DFT-r2SCAN predicts that H_i near the SiO2/Si-strained Si0.75Ge0.25(110) interface (amorphous SiO2 layer, 0.4 Å away from interface 1, bonded to 1 silicon atom(s) when the charge is +1 and 1 when it is -1) (remark: one site in one model; its rebonding leaves an atom further out short of a bond; the same calculation in HSE06 missed its lab check) has a trap energy ET − EV for the +1/-1 transition, with respect to the Si0.75Ge0.25 valence band of 0.25 eV.